| Crystal | Space group | Case | observed | Method | Remark | Result |
|---|---|---|---|---|---|---|
| polar Pca2₁ phase of ZrO2 with 3.12 cat.% Sr and compensating vacancies on 1.56% of O sites | - | (001)-oriented film at -3% biaxial strain, single Zr31SrO63 special quasirandom structure | - | LDA | not checked against measurements | tr(ε^S)/3 (static, relative) 23.4; through-thickness static dielectric constant at fixed strain 27.3; mean optical dielectric constant 5.46; εaa(0) at fixed strain, a being the long axis 19.5; strain-clamped static dielectric constant εbb 23.3; static dielectric constant parallel to the polarization axis c at constant strain 27.3 |
| BaZn2 | C2/c | r2SCAN structure, axes c < b < a | - | r2SCAN with spin–orbit coupling + Boltzmann transport with a constant mean free path | not checked against measurements; in the main functional it relaxed into a higher symmetry | transverse orbital magnetoresistance ratio averaged over three axes for field times mean free path of 100 T nm 3.4 %; transverse orbital magnetoresistance ratio averaged over three axes for field times mean free path of 1000 T nm 83 %; longitudinal orbital magnetoresistance Δρ/ρ at Bℓ = 100 T nm, averaged over three axes 1.6 %; longitudinal orbital magnetoresistance Δρ/ρ at Bℓ = 1000 T nm, averaged over three axes 25 % |
| anatase cell of 16 TiO2 units in which gadolinium replaces 2 of the titanium atoms and 1 oxygen atom is missing | - | lowest-energy configuration found, zero stress, space group P1, axes of the ideal anatase cell with a ≤ b | - | LDA | the same calculation in PBEsol on the r2SCAN+rVV10 structure missed its lab check; the anatase cell is probably only metastable | optical dielectric constant along the a axis 5.94; ε^∞_bb 6.17; optical dielectric constant along the c axis 5.57 |
| gas-phase reaction GeH3(SiH3) → GeH3 + SiH3 | - | - | - | a collision-limit estimate on ωB97M(2)//PBE0-D3(BJ) | not checked against measurements | log10 of the upper limit to the high-pressure-limit rate constant (s⁻¹) at 200 °C -16.0; log10 of the upper limit to the high-pressure-limit rate constant (s⁻¹) at 300 °C -10.1; log10 of the upper limit to the high-pressure-limit rate constant (s⁻¹) at 400 °C -6.0 |
| the gas-phase dissociative ionization e⁻ + ReO2F2 → ReO2F⁺ + F + 2 e⁻ | - | - | - | B2GP-PLYP-D3(BJ)//ωB97X-D3(BJ) | not checked against measurements | 0 K thermochemical threshold energy 14.35 eV |
| Ru | P63/mmc | (40-41) surface, unreconstructed, terrace ending in a close pair of planes, vicinal to (10-10), second lowest-energy edge termination in PBEsol, whose least coordinated atom is Ru with 6 neighbours | Ru (hcp, P63/mmc): work function = 4.71 eV (298 K) | PBEsol | not checked against measurements | vacuum work function 4.7 eV |
| the reaction Ru(PF3)* → Ru* + PF3* on Al-terminated RuAl(100) | - | - | - | harmonic transition-state theory on optB88-vdW//rev-vdW-DF2 | the same calculation in rev-vdW-DF2 missed its lab check on barriers | log₁₀ of the forward rate constant kf (s⁻¹) at 200 °C -2.2; log₁₀ of the forward rate constant kf (s⁻¹) at 300 °C 0.6; log₁₀ of the forward rate constant kf (s⁻¹) at 400 °C 2.5 |
| Mg-Hf co-doped wurtzite AlN with 4.17% Mg and 4.17% Hf on the cation sites | - | relaxed lattice parameters and positions (zero stress), one Al44Mg2Hf2N48 SQS, no configurational averaging | - | r2SCAN+rVV10 | not checked against measurements | unit-cell dimension a 3.136 Å; unit-cell edge c 4.991 Å |
| gas-phase ion-pair dissociation e⁻ + SiHBr2I → SiHBr2⁺ + I⁻ + e⁻ | - | - | - | CCSD(T)//ωB97X-D3(BJ) | not checked against measurements | 0 K thermochemical threshold energy 7.70 eV |
| homogeneous gas reaction in which NbF5 and BCl3 swap ligands to yield NbClF4 and BCl2F | - | - | - | CCSD(T)//ωB97X-D3(BJ) | not checked against measurements | enthalpy of reaction at 298 K -33.2 kJ mol⁻¹ |
| clean W(110) surface | - | reaction SiH(NMe2)3 → Si(NMe2)3* + H* (SiH(NMe2)3 = tris(dimethylamino)silane) at a full inhibitor layer of (dimethylamino)trimethylsilane (bound by SiMe3(NMe2) → SiC5H14N* + ½ H2; 2.0 per nm²), 1.48 nm² supercell | - | rev-vdW-DF2//r2SCAN+rVV10 | not checked against measurements; from a constrained structure, not a true saddle | transition-state level, with the zero of energy at the separated reactants 1.21 eV; activation barrier relative to the adsorbed state 1.78 eV |
| low-density a-InGaZnO4 (ρ = 5.24 g/cm³) | - | O atom (bonded to 2 Ga and 1 Zn; 2.67 Å from the defect) at an O vacancy holding one H (charge +1; as H on metal; the missing O was bonded to 1 In and 2 Zn; nearest metals Zn at 1.8 Å, In at 2.2 Å, Zn at 2.9 Å, Ga at 3.1 Å and Ga at 3.2 Å) | - | HSE06 on r2SCAN geometries | such values missed their lab check; a learned potential made the glass | nuclear quadrupole coupling constant C_Q of ¹⁷O -4.75 MHz |
| cubic diindium trioxide | - | Co-on-In substitution, charge +1, spin 1/2, on the In site with 6 O at a mean 2.18 Å, about S6 symmetry, nucleus: In with 6 O at 2.11 to 2.22 Å, 3.82 Å from the atom with the most spin, mean of 6 alike | - | DD-PBE0 on HSE06 geometries | the isotropic part lacks core polarization | ¹¹⁵In isotropic hyperfine constant 31.3 MHz; ¹¹⁵In anisotropic HF coupling A_aniso (A∥ = A_iso + 2A_aniso) 0.71 MHz |
| clean NiSi(010) (Pnma setting, b the shortest axis) | - | surface Ni atom (bonded to 4 Si, and to Si of the adsorbate; level with the adsorbate-free surface's top heavy atom) beside reacted SiF2 (split into FSi (on Ni and Si) and F (on Si)), surface coverage 0.89 nm⁻² | - | RPBE ΔSCF on r2SCAN+rVV10 geometries | its lab check passed, but had no case like this; the thin slab distorts; the surface is metastable, as it has a lower form; other products may be lower | XPS chemical shift of Ni 2p3/2 from the substrate component -0.37 eV |
| imidazole adsorbed on Si(100)-(2×1), with one H on each dimer atom | - | non-dissociative adsorption, θ = 0.85 nm⁻² | - | rev-vdW-DF2//r2SCAN+rVV10 | not checked against measurements | binding energy to the surface (negative if bound) -0.30 eV |
| gas-phase reaction Ru(dmpd)2 → Ru(dmpd) + dmpd | - | dmpd: 2,4-dimethylpentadienyl | - | r2SCAN-D4//PBE0-D3(BJ) | not checked against measurements | reaction enthalpy for bond cleavage at 298 K 444.6 kJ mol⁻¹ |
| NH2/NH-terminated β-Si3N4(0001) (6.0 NH2 nm⁻², 6.0 NH nm⁻²) | - | band of the symmetric N-H stretch of weakly hydrogen-bonded NH2 bonded to Si (2 modes per cell) at the reacting site after the step N-H* + Si(nPr)Cl3 → N-Si(nPr)Cl2* + HCl, cell area 1.5 nm² | - | rev-vdW-DF2 | the product may have lower forms | bond length averaged over the stretching bonds 1.021 Å |
| wet-etch step in which aqueous HF breaks the Ge-O bond of GeH2(GeH3)-OH (a cluster representing germanium) | - | 3 additional explicit water molecules, 1 M etchant, associative mechanism | - | ωB97M-V/C-PCM//B3LYP-D4 | this method missed its lab check; no saddle was found, so a constrained structure stands in for it | Gibbs free energy of TS2 (Ge–O bond cleavage) relative to the separated reactants at 25 °C 22.1 kJ mol⁻¹ |
| a-Si2N2O | - | reaction Si-O + H2O → Si-OH + H-O of one molecule with one Si-O bond, single typical site: bond length 1.61 Å, Si under attack with 3 O and 1 N neighbors, departing O with 2 Si neighbors and a bond angle of 122° | - | rev-vdW-DF2 on r2SCAN+rVV10 geometries | the same calculation in r2SCAN+rVV10 missed its lab check on reaction energies; a learned potential made the glass; other bonds change too; the attacked bond doesn't fully break | ΔrE relative to the infinitely separated molecule and glass, negative if exoergic 1.48 eV |
| Mo(110)-(2×1) with 0.5 ML of O in threefold hollow sites | - | surface Mo atom (bonded to 2 O and 10 Mo, and to Cl of the adsorbate; 1.1 Å below the adsorbate-free surface's top heavy atom; one of 2 alike) beside reacted TiCl4 (split into Cl2Ti (on Mo and O) and 2 × Cl (on Mo)), surface coverage 0.89 nm⁻² | - | PBEsol ΔSCF on r2SCAN+rVV10 geometries | its lab check passed, but had no case like this; other products may be lower | Mo 3d5/2 BE (vs. EF, one-point calibration to experiment) 228.25 eV; XPS chemical shift of Mo 3d5/2 from the substrate component 0.36 eV |
| amorphous SiO2 with 4.1 Si-CH3 per nm² | - | O atom (in O4Ru; bonded to Ru; one of 2 alike) of reacted RuO4 (turned into CH3O4Ru (with CH3 from the slab, on Si)), coverage 0.69 per nm² | - | HSE06 ΔSCF on r2SCAN+rVV10 geometries | its lab check passed, but had no case like this; one small patch, and a learned potential made the glass; other products may be lower; less sure, as electrons probably drifted into a level that the hole pulls down | O 1s core-level binding energy (CLBE, from the surface's pre-adsorption vacuum level, aligned to one measured peak) 537.13 eV; XPS chemical shift of O 1s from the substrate component -0.14 eV |
| La-doped wurtzite Al0.67Sc0.33N with La on 16.7% of cation sites | - | (0001) layer biaxially strained by 0%, one quasi-random Al24Sc16La8N48 structure, one polar domain | - | r2SCAN+rVV10 | not checked against measurements | piezoelectric coefficient e33 2.09 C/m2; piezoelectric coefficient e31 -0.72 C/m2; piezoelectric coefficient e15 -0.51 C/m2; effective e31 of a clamped film -1.94 C/m2 |
| bare α-Al2O3 (0001) substrate | - | C atom (bonded to H and 2 C) of intact adsorbed hexafluoroacetylacetone (enol), surface coverage 0.73 nm⁻² | - | r2SCAN ΔSCF on r2SCAN+rVV10 geometries | not checked against measurements; at best metastable, as a reacted form is lower; a bond of the surface opens | C 1s binding energy shift vs. C bound to H and 2 C in gaseous hexafluoroacetylacetone -1.68 eV; initial-state part of the C 1s shift (relative to C bonded to H and 2 C in gaseous Hhfac) -0.58 eV; final-state (screening) part of the C 1s shift (relative to C bonded to H and 2 C in gaseous Hhfac) -1.10 eV |
| P substitution for Mo at the (103)[010] symmetric tilt GB in C11b-type MoSi2 | - | one segregated atom for every 0.99 nm² of boundary | - | r²SCAN | not checked against measurements | E_seg at the most stable segregation site, relative to a substitutional site in bulk MoSi2 (negative if bound) -1.49 eV |